Q: What does r2SCAN molecular dynamics give for one impact of a neutral 50 eV Ar atom on Si(100)-(2×1) surface with all dimers doubly occupied by Br (one per dimer atom) (incident at 75° from the normal, on a line that passes 1.68 Å from Br 2.1 Å above the top and 0.29 Å from Br 2.1 Å above the top, slab at 0 K, depths below the host's highest atom, negative above it) (remark: one trajectory, not a mean)?
A: The distance from the projectile to its nearest atom (at 0.8 fs) is 3.90 Å, the distance from the projectile to its nearest atom (at 5 fs) is 3.62 Å, the distance from the projectile to its nearest atom (at 9.2 fs) is 3.45 Å, the distance from the projectile to its nearest atom (at 13.4 fs) is 3.40 Å, the distance from the projectile to its nearest atom (at 17.6 fs) is 3.39 Å and the distance from the projectile to its nearest atom (at 21.7 fs) is 2.93 Å.

Q: What does r2SCAN molecular dynamics give for one impact of a neutral 5 eV H atom on W(110) without adsorbates (normal impact on a slab at 0 K, aimed 0.1 Å away from the topmost W, with a top W atom 0.10 Å off the incident axis and another W, 2.1 Å deep, 1.48 Å off it, signed depth from the topmost host atom, negative outward) (remark: one trajectory, not a mean; leaves out the loss to the electrons, which may be larger)?
A: The distance from the projectile to its nearest atom (at 10.5 fs) is 2.52 Å.

Task: estimate the r2SCAN molecular dynamics result for one impact of a neutral 4 eV Xe atom on bare Pt(111) (incident at 45° from the normal, on a line that passes 1.30 Å from Pt at the top and 0.93 Å from Pt at the top, slab at 0 K, depths below the host's highest atom, negative above it) (remark: one trajectory, not a mean).
Answer: distance from the projectile to its nearest atom (at 1.3 fs) 4.46 Å, distance from the projectile to its nearest atom (at 27.2 fs) 3.97 Å, distance from the projectile to its nearest atom (at 53.7 fs) 3.50 Å, distance from the projectile to its nearest atom (at 80.1 fs) 3.10 Å, distance from the projectile to its nearest atom (at 107.1 fs) 2.82 Å and distance from the projectile to its nearest atom (at 136.2 fs) 2.51 Å